First-principles data

At the r2SCAN+U level, Ti2O3 [Cc] shows a maximum atomic magnetic moment μ<sub>max</sub> of 0.63 μ_B, a magnetic polarization J of 0.00 T and a ferromagnetic stabilization energy relative to the lowest competing magnetic order of -11 meV per magnetic atom. At the DFT-r2SCAN level, the (01-18) face of rhombohedral tantalum carbide [R-3m] shows a work function φ of 3.6 eV. Experimentally, TaC (Fm-3m) has a work function of 3.7 eV (in vacuum, approximate). At the r2SCAN+rVV10 level, orthorhombic InGa<sub>2</sub>Se<sub>4</sub> [Imm2] shows a mean atomic volume of 27 Å3/atom. According to r2SCAN+rVV10, the (10-11) surface of Sc2Zr3Te6 [P-31m] has a surface formation energy of 0.8 J/m2. At the DFT-r2SCAN level, trigonal SrMg<sub>2</sub>(PO<sub>4</sub>)<sub>2</sub> [P-3] shows a lattice thermal conductivity κ<sub>a</sub> at 300 K from r2SCAN BTE calculations of 1.95 W m⁻¹ K⁻¹, a phonon thermal conductivity along b at 300 K from r²SCAN Boltzmann transport calculations of 1.95 W m⁻¹ K⁻¹, a κ<sub>L</sub> along c at 300 K (r2SCAN-BTE) of 1.74 W m⁻¹ K⁻¹, a phonon mean free path at 50% cumulative lattice thermal conductivity at 300 K (BTE, r2SCAN) of 4.4 nm, an isotopically pure average lattice thermal conductivity at 300 K (r2SCAN, BTE) of 1.89 W m⁻¹ K⁻¹ and a relative weight of four-phonon processes in the scattering of heat-conducting phonons at 300 K (r2SCAN Boltzmann transport) of 28.4 %. At the r2SCANh level, orthorhombic cadmium germanium nitride [Pna2<sub>1</sub>] (remark: without LO-TO splitting) shows a highest Γ-point phonon frequency of 825 cm⁻¹. According to DFT-r2SCAN, tetragonal MgAl<sub>3</sub> [P4/mmm] has a mean atomic volume of 17 Å3/atom. According to DFT-r2SCAN, the (001) face of orthorhombic NaScTi<sub>15</sub>O<sub>32</sub> [Pmm2] (remark: may be polar) has a surface formation energy of 0.2 J/m2. According to r2SCAN+rVV10, GeSiSe4 [I-4] has a mean atomic volume of 26 Å3/atom. At the r2SCANh level, rhombohedral CdGa<sub>24</sub>P<sub>24</sub>S [R3m] (treated as non-magnetic) shows a calculated band gap E<sub>g</sub> of 2.3 eV. At the DFT-r2SCAN level, the (311) face of orthorhombic Li<sub>3</sub>AuZnGaAs<sub>3</sub> [C222<sub>1</sub>] shows a surface formation energy of 0.5 J/m2. At the anisotropic Eliashberg theory in PBEsol level, tetragonal Hf<sub>2</sub>Nb<sub>9</sub>Tc [P4/mmm] shows a T<sub>c</sub> obtained by solving the anisotropic Eliashberg equations of 13.0 K. At the DFT-r2SCAN level, monoclinic Pt<sub>2</sub>Cu<sub>4</sub>Zn [C2/m] shows a mean atomic volume of 13 Å3/atom. According to DFT-r2SCAN, cubic TmHO [P-43m] has a largest eigenvalue of κ<sub>lat</sub> (r2SCAN, phonon BTE, T = 300 K) of 13.50 W m⁻¹ K⁻¹. According to HSE06 with spin-orbit coupling where it matters, averaged at 300 K, over all directions, trigonal Si<sub>8</sub>BC<sub>8</sub>P [P3m1] has a direction-averaged hole mass from HSE06 of 0.69 m_e. According to DFT-HSE06, tetragonal NdTeF [P4/nmm] (remark: 4f levels left out) has a calculated band gap E<sub>g</sub> of 1.0 eV.